According to r2SCAN+rVV10, one Li atom on suspended single-layer 1T-PtS2 with a closest-spaced pair of V_S, one per face (transition-state structure for through-plane migration across the sheet) has a deformation energy of the sheet of 2.01 eV.
At the r2SCAN+rVV10 level, Sr single atom + 21.8° 5/7 tilt GB (B-B bonds) in free-standing h-BN monolayer (transition-state structure for through-plane migration across the sheet) shows a deformation energy of the sheet of 9.76 eV.
According to r2SCAN+rVV10, the system of one F atom and a single unsupported 1H-WS2 sheet without defects (at the TS for diffusion through the layer) has a sheet deformation energy of 2.11 eV and a total spin magnetic moment of 1 μB.
At the r2SCAN+rVV10 level, an Ga adatom on suspended graphene with a double vacancy in which 4 of the edge carbons are substituted by O (transition-state structure for through-plane migration across the sheet) shows a deformation energy of the sheet of 3.56 eV.
At the r2SCAN+rVV10 level, one K atom on suspended single-layer 1H-WS2 with two vertically aligned S vacancies, one per face (transition-state structure for through-plane migration across the sheet) shows a deformation energy of the sheet of 5.92 eV.
At the r2SCAN+rVV10 level, one Sr atom on suspended single-layer 1T-SnS2 with a closest-spaced pair of V_S, one per face (transition-state structure for through-plane migration across the sheet) shows a deformation energy of the sheet of 2.34 eV.
At the r2SCAN+rVV10 level, one Cs atom on a free-standing pristine WS2 monolayer with the trigonal prismatic 1H structure (transition-state structure for through-plane migration across the sheet) shows a deformation energy of the sheet of 10.98 eV.
At the rev-vdW-DF2 level, one Au atom on free-standing monolayer 1H-TaS2 with one Ta vacancy (at the transition state for passing through) shows a deformation energy of the sheet of 0.61 eV.